Relaxed structures from a DFT study of Mn on Al's site at the As core of the 90° Shockley partial in AlAs (F-43m)

They can include metastable forms and reference structures, such as a clean host or a free molecule. Learned potentials proposed many of the starting structures, and made any amorphous part.

The defect in the dipole's cell (Al287As288Mn, charge -1, net moment 5 μB), relaxed in r2SCAN:
576
Lattice="19.6482 -19.728 0.0167 22.0094 19.728 -0.0284 0 0 16.0645" pbc="T T T"
As 20.427 -16.855 0.015
Al 22.726 -16.027 0.015
As 15.676 -13.563 0.017
As 22.629 -13.564 0.009
Al 18.001 -12.739 0.015
As 10.988 -10.253 0.02
As 17.977 -10.272 0.009
Al 20.3 -9.453 0.006
As 20.341 -6.989 0.005
As 27.223 -7.011 0
Al 22.66 -6.163 0.002
Al 29.532 -6.229 0.02
Al 8.611 -6.12 0.018
As 29.588 -3.766 0.012
As 36.275 -3.802 -0.007
As 8.518 -3.665 0.018
As 22.794 -3.698 -0.002
Al 3.815 -2.863 0.01
Al 18.214 -2.869 -0.001
Al 1.105 0.416 0.013
Al 7.931 0.402 0.038
As 35.466 2.828 0.021
As 21.2 2.875 -0.006
Al 23.529 3.713 -0.007
Al 37.791 3.695 0.002
Al 16.69 3.756 -0.002
As 30.654 6.118 0.037
As 16.756 6.198 0.006
As 23.639 6.171 -0.001
Al 19.052 7.003 0
Al 25.969 6.988 0.005
Al 32.989 6.987 0.003
As 12.155 9.418 -0.012
As 19.067 9.454 0.006
As 26.002 9.452 0.001
Al 14.457 10.216 0.026
Al 21.369 10.281 -0.005
Al 28.329 10.281 0.013
As 21.326 12.737 -0.01
As 28.301 12.747 -0.004
Al 16.721 13.484 -0.004
Al 23.631 13.567 -0.011
As 23.515 16.024 -0.024
Al 18.878 16.832 -0.015
As 3.443 -0.417 0.069
Al 30.644 3.631 0.101
As 14.429 12.661 0.071
Al 31.9 -3.036 0.214
Al 13.979 0.615 0.251
As 32.418 -0.635 0.681
Al 11.654 0.605 1.359
As 34.666 -0.608 1.718
As 12.261 -3.573 1.858
As 28.846 -0.475 1.945
Al 24.378 0.427 1.934
As 10.97 2.931 1.92
As 16.962 -16.855 2.033
Al 19.271 -16.024 2.026
As 19.17 -13.562 2.019
As 26.063 -13.528 1.991
Al 14.477 -12.756 2.027
Al 21.48 -12.742 2.016
As 14.477 -10.271 2.015
As 21.45 -10.28 2.012
As 28.336 -10.282 1.996
Al 23.757 -9.452 2.011
Al 30.651 -9.529 2.008
Al 9.83 -9.392 2.035
Al 16.814 -9.445 2.018
As 30.642 -7.096 2.013
As 16.858 -6.975 2.021
As 23.789 -6.994 2.008
As 9.842 -6.9 2.024
Al 19.196 -6.159 2.014
Al 26.098 -6.188 2.005
Al 12.194 -6.056 1.953
As 5.032 -3.669 2.028
As 19.334 -3.696 2.018
As 26.196 -3.725 1.999
Al 35.135 -3.008 2
Al 21.674 -2.86 2.003
Al 28.503 -2.934 2.014
Al 14.704 -2.815 1.985
As 22.027 -0.41 1.985
Al 17.55 0.409 2.031
Al 39.322 0.41 2.008
As 4.224 2.868 2.002
As 17.771 2.869 2.006
As 24.699 2.877 1.991
Al 34.213 3.609 2.047
Al 20.073 3.705 2.007
Al 27.067 3.68 2.002
Al 6.486 3.752 1.964
Al 13.235 3.793 1.97
As 34.142 6.107 1.996
As 13.296 6.229 2.004
As 20.181 6.164 2.008
As 27.145 6.15 2.009
Al 8.712 7.006 1.957
Al 15.604 6.987 2.013
Al 22.49 6.999 2.008
As 15.612 9.43 2.03
As 29.517 9.45 2.022
As 22.524 9.46 2.007
Al 17.907 10.257 2.015
Al 24.841 10.29 2.008
As 17.866 12.708 2.017
As 24.811 12.754 2.001
Al 20.158 13.544 1.998
Al 27.132 13.595 2.005
As 20.044 15.993 1.983
Al 22.325 16.848 1.982
As 22.002 19.301 1.977
Al 32.932 -6.306 2.12
Al 7.357 -2.79 2.06
As 15.275 -0.42 2.063
Al 4.643 0.422 2.056
As 31.774 2.78 2.15
Al 29.493 6.961 2.051
As 7.025 -0.342 2.179
As 32.886 -3.874 2.252
Al 31.091 0.405 2.455
As 11.797 -0.387 3.676
Mn 35.769 0.436 3.814
Al 11.203 -2.758 3.928
As 38.167 -0.458 3.949
Al 27.707 0.415 3.9
Al 9.865 3.781 3.95
As 20.436 -16.857 4.028
Al 22.736 -16.029 4.029
As 15.683 -13.553 4.027
As 22.627 -13.571 4.023
Al 18.004 -12.735 4.025
Al 24.925 -12.747 4.015
As 10.991 -10.264 4.036
As 17.983 -10.271 4.021
As 24.884 -10.293 4.015
Al 20.304 -9.454 4.019
Al 27.188 -9.498 4.007
Al 13.318 -9.396 4.016
As 27.187 -7.057 4.013
As 20.346 -6.992 4.017
As 13.339 -6.905 3.994
Al 29.503 -6.34 4.02
Al 22.661 -6.163 4.014
Al 15.699 -6.12 4.027
Al 8.685 -6.002 4.035
As 29.496 -3.92 4.004
As 15.805 -3.653 4.035
As 22.79 -3.703 4.009
As 36.284 -3.745 4.037
As 8.715 -3.487 4.039
Al 3.791 -2.873 4.026
Al 18.188 -2.851 4.022
Al 25.108 -2.879 4.004
As 3.445 -0.421 4.018
As 25.404 -0.423 3.977
Al 1.12 0.414 4.002
Al 14.094 0.391 4.037
Al 20.923 0.422 4.025
As 28.218 2.84 4.032
As 14.326 2.864 3.963
As 21.213 2.875 4.011
As 35.423 2.915 4.033
As 7.564 3.012 3.998
Al 16.624 3.686 4.005
Al 23.542 3.71 4.002
Al 37.753 3.704 3.998
As 16.723 6.145 4.019
As 9.858 6.227 3.959
As 23.653 6.174 4.01
Al 12.156 7.013 4.007
Al 19.026 6.973 4.014
Al 25.982 7.002 4.013
Al 32.995 6.971 4.021
As 19.054 9.429 4.017
As 12.151 9.45 4.015
As 26.025 9.474 4.012
Al 14.465 10.211 4.044
Al 21.356 10.269 4.015
Al 28.357 10.322 4.021
As 21.315 12.726 4.01
As 28.362 12.81 4.008
Al 16.718 13.529 4.027
Al 23.62 13.559 4.006
As 23.497 16.015 3.995
Al 18.905 16.854 3.989
As 18.583 -0.41 4.079
As 30.653 6.107 4.081
As 14.45 12.645 4.086
Al 30.636 3.617 4.151
Al 31.711 -3.042 4.259
Al 8.046 0.613 4.272
As 31.208 -0.62 4.794
Al 10.367 0.602 5.381
As 28.892 -0.619 5.774
As 34.825 -0.467 5.926
Al 39.315 0.404 5.929
As 10.981 2.935 5.936
As 16.949 -16.861 6.023
Al 19.264 -16.032 6.033
As 19.164 -13.568 6.034
As 26.062 -13.527 6.037
Al 14.512 -12.716 6.032
Al 21.476 -12.748 6.032
As 21.444 -10.286 6.03
As 28.339 -10.279 6.016
As 14.493 -10.244 6.021
Al 23.75 -9.461 6.021
Al 30.648 -9.505 6.041
Al 9.83 -9.395 6.043
Al 16.828 -9.436 6.028
As 30.643 -7.067 6.049
As 16.871 -6.974 6.022
As 23.776 -7.005 6.024
As 9.842 -6.903 6.04
Al 19.205 -6.159 6.024
Al 26.087 -6.216 6.022
Al 12.191 -6.057 6.023
As 26.163 -3.763 6.019
As 5.008 -3.7 6.026
As 19.343 -3.701 6.019
As 12.251 -3.569 6.023
Al 28.474 -3.037 6.001
Al 21.68 -2.865 6.019
Al 35.127 -2.906 6.038
Al 7.321 -2.807 6.031
As 22.041 -0.418 6.026
Al 24.358 0.439 6.002
As 4.214 2.874 6.027
As 17.747 2.865 6.018
As 24.683 2.888 6.018
Al 13.268 3.725 5.98
Al 20.063 3.694 6.014
Al 27.037 3.705 6.017
Al 34.278 3.73 6.043
Al 6.486 3.752 6.031
As 13.292 6.177 6
As 20.174 6.156 6.021
As 27.136 6.169 6.028
As 34.188 6.193 6.041
Al 8.715 7.003 5.979
Al 15.594 6.971 6.028
Al 22.487 6.989 6.017
As 15.609 9.417 6.049
As 22.52 9.45 6.02
As 29.513 9.465 6.036
Al 17.906 10.244 6.024
Al 24.837 10.277 6.02
As 17.873 12.693 6.02
As 24.801 12.738 6.013
Al 20.16 13.549 6.02
Al 27.12 13.573 6.011
As 20.044 16.002 6.006
Al 22.327 16.856 6.005
As 22.024 19.313 5.992
Al 32.945 -6.295 6.104
Al 14.665 -2.792 6.062
As 6.75 -0.409 6.103
Al 4.474 0.412 6.066
Al 17.381 0.418 6.071
Al 29.481 6.984 6.063
As 32.917 -3.858 6.188
As 14.996 -0.347 6.185
As 31.951 2.831 6.175
Al 32.634 0.445 6.487
As 10.223 -0.404 7.681
Al 10.838 -2.783 7.937
As 25.563 -0.418 7.949
Al 27.948 0.42 7.905
Al 35.949 0.387 7.876
As 20.43 -16.854 8.044
Al 22.728 -16.026 8.047
As 15.677 -13.56 8.043
As 22.632 -13.562 8.041
Al 18.003 -12.737 8.043
Al 24.921 -12.703 8.031
As 17.978 -10.27 8.04
As 24.898 -10.253 8.031
Al 20.301 -9.452 8.038
Al 27.209 -9.459 8.024
Al 13.326 -9.422 8.034
As 20.342 -6.988 8.037
As 27.231 -7.004 8.032
As 13.368 -6.948 8.01
Al 22.661 -6.162 8.033
Al 15.719 -6.145 8.032
As 36.276 -3.799 8.02
As 15.854 -3.689 8.027
As 22.796 -3.697 8.03
As 29.61 -3.75 8.046
Al 3.815 -2.864 8.046
Al 18.213 -2.868 8.032
Al 25.119 -2.865 8.02
As 18.586 -0.426 8.025
As 38.265 -0.432 7.978
Al 20.903 0.424 8.013
As 35.466 2.833 8.039
As 7.627 2.878 8.011
As 21.2 2.876 8.026
As 28.247 2.861 8.003
As 14.406 3.014 8.014
Al 23.529 3.714 8.024
Al 37.793 3.699 8.015
Al 9.883 3.764 7.951
Al 16.69 3.757 8.03
As 9.854 6.208 7.982
As 16.756 6.198 8.037
As 23.639 6.172 8.031
Al 12.161 6.979 8.009
Al 19.051 7.004 8.031
Al 25.969 6.989 8.037
Al 32.987 6.99 8.045
As 12.155 9.419 8.019
As 19.067 9.455 8.035
As 26.002 9.453 8.033
Al 21.369 10.281 8.03
Al 28.329 10.281 8.044
As 21.326 12.737 8.028
As 28.3 12.747 8.028
Al 16.722 13.487 8.026
Al 23.631 13.567 8.023
As 23.515 16.024 8.014
Al 18.881 16.833 8.009
As 10.987 -10.25 8.061
Al 29.541 -6.217 8.051
Al 8.611 -6.12 8.051
As 8.518 -3.665 8.051
As 3.445 -0.417 8.112
Al 1.109 0.416 8.056
Al 7.93 0.402 8.071
Al 30.645 3.633 8.123
As 30.653 6.12 8.072
Al 14.457 10.216 8.057
As 14.431 12.661 8.101
Al 31.929 -3.016 8.252
Al 13.979 0.615 8.283
As 32.474 -0.61 8.78
Al 11.654 0.605 9.392
As 34.774 -0.615 9.789
As 12.261 -3.573 9.891
As 16.973 -16.845 10.049
As 19.171 -13.559 10.05
As 26.064 -13.527 10.023
Al 21.482 -12.739 10.047
As 14.476 -10.277 10.047
As 21.451 -10.278 10.043
As 28.337 -10.28 10.028
Al 23.758 -9.451 10.042
Al 30.653 -9.528 10.039
Al 16.813 -9.448 10.05
As 30.644 -7.094 10.045
As 23.79 -6.993 10.04
Al 19.195 -6.161 10.046
Al 26.1 -6.187 10.036
Al 12.194 -6.056 9.986
As 19.333 -3.697 10.05
As 26.198 -3.724 10.029
Al 35.153 -3.045 10.046
Al 21.673 -2.861 10.034
Al 28.506 -2.934 10.043
Al 14.704 -2.815 10.018
As 28.847 -0.473 9.968
As 22.027 -0.41 10.017
Al 24.378 0.427 9.963
Al 39.314 0.427 10.004
As 4.225 2.869 10.034
As 10.97 2.931 9.952
As 17.771 2.869 10.038
As 24.698 2.877 10.022
Al 34.204 3.587 10.049
Al 20.073 3.705 10.039
Al 27.066 3.68 10.033
Al 6.488 3.753 9.996
Al 13.236 3.793 10.002
As 34.147 6.088 10.038
As 13.297 6.228 10.036
As 20.18 6.164 10.04
As 27.144 6.151 10.041
Al 8.714 7.007 9.989
Al 15.605 6.986 10.045
Al 22.49 6.998 10.04
As 22.524 9.459 10.041
Al 17.909 10.253 10.046
Al 24.841 10.29 10.041
As 17.867 12.705 10.047
As 24.812 12.754 10.035
Al 20.156 13.549 10.035
Al 27.133 13.595 10.038
As 20.036 16.006 10.021
Al 22.322 16.849 10.018
As 21.988 19.303 10.022
Al 19.286 -16.019 10.053
Al 14.479 -12.763 10.053
Al 9.828 -9.39 10.071
As 16.857 -6.977 10.053
As 9.842 -6.898 10.058
As 5.033 -3.67 10.062
Al 7.358 -2.789 10.094
As 15.275 -0.421 10.095
Al 4.646 0.423 10.093
Al 17.55 0.409 10.064
Al 29.489 6.965 10.082
As 15.613 9.429 10.061
As 29.516 9.452 10.054
Al 32.936 -6.311 10.15
As 7.026 -0.341 10.213
As 31.766 2.785 10.184
As 32.894 -3.877 10.288
Al 31.08 0.411 10.503
As 11.799 -0.387 11.708
Al 27.706 0.414 11.928
Al 35.729 0.416 11.915
Al 24.926 -12.746 12.047
As 24.884 -10.293 12.047
Al 27.187 -9.499 12.039
Al 13.318 -9.4 12.048
As 27.185 -7.058 12.045
As 20.344 -6.995 12.049
As 13.339 -6.909 12.027
Al 22.659 -6.164 12.045
As 29.492 -3.923 12.035
As 22.788 -3.704 12.04
Al 25.105 -2.88 12.033
Al 11.204 -2.758 11.961
As 25.404 -0.424 12.006
As 38.112 -0.423 11.96
Al 1.116 0.419 12.037
As 14.326 2.864 11.996
As 21.213 2.875 12.043
As 35.449 2.862 12.044
As 7.564 3.013 12.03
Al 16.624 3.686 12.037
Al 23.542 3.709 12.035
Al 37.793 3.696 12.025
Al 9.866 3.781 11.982
As 9.858 6.227 11.991
As 23.652 6.173 12.042
Al 12.155 7.012 12.039
Al 19.026 6.971 12.046
Al 25.981 7.001 12.046
As 12.15 9.448 12.047
As 19.055 9.427 12.049
As 26.025 9.473 12.045
Al 21.356 10.269 12.047
As 21.315 12.728 12.042
As 28.362 12.809 12.041
Al 23.621 13.559 12.039
As 23.497 16.016 12.029
Al 18.877 16.851 12.02
As 20.439 -16.853 12.061
Al 22.74 -16.027 12.062
As 15.676 -13.567 12.058
As 22.627 -13.569 12.055
Al 18.003 -12.743 12.057
As 10.992 -10.271 12.069
As 17.979 -10.278 12.053
Al 20.301 -9.458 12.051
Al 29.501 -6.343 12.052
Al 15.699 -6.122 12.059
Al 8.685 -6.001 12.068
As 36.279 -3.774 12.08
As 15.805 -3.655 12.068
As 8.716 -3.486 12.072
Al 3.792 -2.872 12.059
Al 18.188 -2.852 12.054
As 3.44 -0.421 12.053
As 18.583 -0.41 12.111
Al 14.095 0.391 12.069
Al 20.924 0.421 12.057
As 28.216 2.839 12.064
As 16.723 6.145 12.051
As 30.649 6.113 12.113
Al 32.994 6.964 12.053
Al 14.465 10.204 12.077
Al 28.356 10.322 12.054
As 14.448 12.638 12.119
Al 16.721 13.499 12.063
Al 30.628 3.629 12.18
Al 31.706 -3.049 12.288
Al 8.05 0.614 12.304
As 31.182 -0.63 12.813
Al 10.369 0.603 13.414
As 28.877 -0.624 13.81
As 34.801 -0.48 13.947
As 28.337 -10.281 14.049
As 26.155 -3.766 14.05
Al 28.464 -3.045 14.032
Al 24.359 0.438 14.034
Al 39.283 0.414 13.991
As 10.981 2.936 13.969
Al 13.268 3.725 14.012
Al 20.063 3.693 14.047
As 13.291 6.177 14.033
Al 8.715 7.001 14.011
Al 22.487 6.987 14.049
As 24.802 12.738 14.044
Al 20.157 13.554 14.048
Al 27.121 13.572 14.043
As 20.035 16.016 14.033
Al 22.323 16.857 14.035
As 21.995 19.315 14.013
As 16.952 -16.855 14.067
Al 19.272 -16.031 14.068
As 19.161 -13.568 14.068
As 26.061 -13.527 14.07
Al 14.513 -12.725 14.07
Al 21.475 -12.749 14.065
As 14.492 -10.252 14.053
As 21.441 -10.287 14.062
Al 23.748 -9.463 14.053
Al 30.647 -9.508 14.073
Al 9.83 -9.395 14.073
Al 16.826 -9.441 14.061
As 30.64 -7.07 14.082
As 16.87 -6.977 14.054
As 23.773 -7.007 14.055
As 9.842 -6.903 14.071
Al 32.943 -6.304 14.138
Al 19.204 -6.161 14.057
Al 26.083 -6.219 14.054
Al 12.191 -6.057 14.054
As 5.01 -3.701 14.057
As 19.342 -3.703 14.051
As 12.252 -3.57 14.055
Al 21.68 -2.866 14.051
Al 35.124 -2.941 14.073
Al 7.322 -2.806 14.062
Al 14.666 -2.793 14.094
As 6.752 -0.409 14.133
As 22.042 -0.419 14.058
Al 4.478 0.413 14.095
Al 17.381 0.418 14.104
As 4.214 2.875 14.06
As 17.747 2.865 14.051
As 24.683 2.887 14.051
Al 27.037 3.703 14.05
Al 34.28 3.695 14.095
Al 6.487 3.752 14.064
As 20.174 6.156 14.054
As 27.135 6.168 14.06
As 34.195 6.164 14.06
Al 15.594 6.969 14.061
Al 29.478 6.986 14.098
As 15.61 9.416 14.083
As 22.52 9.448 14.052
As 29.512 9.466 14.068
Al 17.909 10.237 14.058
Al 24.837 10.276 14.052
As 17.876 12.685 14.059
As 32.907 -3.867 14.219
As 14.996 -0.347 14.217
As 31.943 2.835 14.2
Al 32.582 0.448 14.493
As 10.223 -0.404 15.713
Al 27.946 0.417 15.948
Al 35.922 0.374 15.943
As 13.369 -6.949 16.041
Al 10.838 -2.783 15.969
As 25.562 -0.42 15.983
As 38.245 -0.434 16.033
Al 20.904 0.423 16.045
As 7.627 2.877 16.044
As 28.247 2.859 16.035
As 14.406 3.014 16.047
Al 9.883 3.764 15.983
As 9.854 6.208 16.014
Al 12.16 6.979 16.042
Al 24.919 -12.706 16.064
As 24.894 -10.256 16.064
Al 27.205 -9.464 16.056
Al 13.326 -9.423 16.066
Al 15.719 -6.145 16.064
As 15.854 -3.689 16.059
Al 25.118 -2.867 16.054
As 18.586 -0.426 16.057
